Computed values

r2SCAN+rVV10 predicts that tetragonal BaPbCaWO$_6$ (I$\bar{4}$, tetragonal) has a m$_e$* of 0.88 m_e.